With r²SCAN with HSE06 band edges, we obtain for Al on Zn's site in Mg3ZnO4 (Pmmm) (in the growth that favours it most) an energy of formation for net charge +1 with the electron chemical potential at the VBM of -2.53 eV and an energy of formation for net charge 0 with the electron chemical potential at the VBM of 2.31 eV.